Simulation summary

rev-vdW-DF2 run on parallel bilayer of WSi2N4 in AbBcBbA AbBcBbA stacking, strain: -2% biaxial, stacking order: bottom → top, anions: uppercase (remark: not checked against measurements) finished: energy relative to AbBcBbA BcCaCcB stacking = 50.69 meV per unit cell, interlayer spacing between the facing atomic planes = 3.438 Å